Crystal	System	Method	Remark	Adsorption-induced work function shift Δφ [eV]	Harmonic ν_max of the adsorbate [cm⁻¹]
Ni(CO)3 adsorbate on the NiAl(110) slab with mixed Al–Ni termination and a pre-existing Al adlayer of 12.8 atoms/nm²	simulation cell of 0.94 nm² in the surface plane	rev-vdW-DF2	the surface itself rearranges	0.17	2042
atomic H adsorbed on Al-terminated Al3Ta(110) precovered with 10.0 C per nm²	1.4 nm² cell	rev-vdW-DF2	the surface itself rearranges; the layer rearranges into a lower form than its reference; may include a further rebuilding of the surface	-0.08	1214